hexagonal CdS, germanium on the sulfur site (Ge_S) | DD-RSH-CAM | minimum Ge–S interatomic distance in charge state +4: 2.43 Å | germanium displacement from the lattice site in the +4 charge state: 2.02 Å | minimum Ge–S interatomic distance in charge state +2: 2.48 Å | germanium displacement from the lattice site in the +2 charge state: 2.42 Å | minimum Ge–Cd interatomic distance in charge state +1: 2.81 Å | germanium displacement from the lattice site in the +1 charge state: 0.02 Å